First-principles data

Fr2NbBr5Cl in I4mm by HSE06 -> max. abs. magnetic moment per Nb atom (within atomic spheres) 0.63 Bohr magnetons